First-principles data

| Formula | Symmetry | Functional | Calculated band gap [eV] |
|---|---|---|---|
| Ta3Au3Zn3Al2Ga | P-1, No. 2 | r2SCAN | 0.0 |